GaN, N migration by the vacancy mechanism, wurtzite, charge +3 by CCSD(T) embedded in RPA+ (remark: not checked against measurements) -> energy barrier of the shortest elementary jump (3.18 Å) 2.97 eV
orthorhombic yttrium fluoride, Pd_i migration, q=0 by r2SCAN -> migration energy (E_m) parallel to [0 1 0] 0.55 eV, 3D migration energy E_m (upper bound) 1.00 eV
hexagonal boron nitride, Al_i migration, q=+3 by HSE06 -> barrier to migration along the (0 0 1) plane 0.62 eV
bixbyite lanthanum oxide, migration of the oxygen vacancy, ion charge: -2, path: the easiest by HSE06 on a learned potential's paths -> migration energy ΔE_m 0.75 eV
zircon-type hafnium silicate, Zr_i migration, q=+4 by HSE06 -> migration energy (E_m) parallel to [0 0 1] 1.47 eV
aluminum arsenide, interstitial vanadium diffusion, q=0, unpaired electrons: 5 by RPA+ on r2SCAN's orbitals -> energy barrier for migration in three dimensions 1.07 eV
pyrochlore yttrium dititanate [Fd-3m], migration of the yttrium vacancy, ion charge: 3, path: the easiest by r2SCAN on a learned potential's paths -> migration energy ΔE_m 2.29 eV
bixbyite indium oxide, Cl_i migration, q=+1 by HSE06 (remark: this method missed its lab check) -> energy barrier for migration in three dimensions 1.46 eV